DFT results

Q: What does r²SCAN+rVV10 give for Ge3AsTe6 in P21/m?
A: The mean Bader basin volume V_Bader of Ge is 19.9 Å^3, the mean Bader basin volume V_Bader of As is 24.3 Å^3 and the mean Bader basin volume V_Bader of Te is 34.1 Å^3.

Q: What does r²SCAN give for ZrNb2B6 in P6/mmm?
A: The mean Bader basin volume V_Bader of Zr is 11.1 Å^3, the mean Bader basin volume V_Bader of Nb is 11.8 Å^3 and the mean Bader basin volume V_Bader of B is 8.5 Å^3.

Task: estimate the r²SCAN result for (NH4)3Ga2(PO4)3 in C2/c.
Answer: mean Bader basin volume V_Bader of N 15.9 Å^3, mean Bader basin volume V_Bader of H 2.6 Å^3, mean Bader basin volume V_Bader of Ga 7.7 Å^3, mean Bader basin volume V_Bader of P 2.8 Å^3 and mean Bader basin volume V_Bader of O 15.6 Å^3

Q: What does r²SCAN give for Ni7Sn8 in P2/m?
A: The mean Bader basin volume V_Bader of Ni is 13.5 Å^3 and the mean Bader basin volume V_Bader of Sn is 20.1 Å^3.

Task: estimate the r²SCAN result for Sr2TiIrO6 in C2/m.
Answer: mean Bader basin volume V_Bader of Sr 15.5 Å^3, mean Bader basin volume V_Bader of Ti 6.7 Å^3, mean Bader basin volume V_Bader of Ir 11.5 Å^3 and mean Bader basin volume V_Bader of O 11.9 Å^3

Q: What does r²SCAN+rVV10 give for InV4Te8 in F-43m?
A: The mean Bader basin volume V_Bader of In is 23.4 Å^3, the mean Bader basin volume V_Bader of V is 12.1 Å^3 and the mean Bader basin volume V_Bader of Te is 35.5 Å^3.

Task: estimate the r²SCAN+rVV10 result for RaSrMgP2 in Cmc2_1.
Answer: mean Bader basin volume V_Bader of Ra 34.5 Å^3, mean Bader basin volume V_Bader of Sr 19.5 Å^3, mean Bader basin volume V_Bader of Mg 7.2 Å^3 and mean Bader basin volume V_Bader of P 42.4 Å^3

Q: What does r²SCAN give for La2MgSn8 in P4/mmm?
A: The mean Bader basin volume V_Bader of La is 23.1 Å^3, the mean Bader basin volume V_Bader of Mg is 7.0 Å^3 and the mean Bader basin volume V_Bader of Sn is 31.5 Å^3.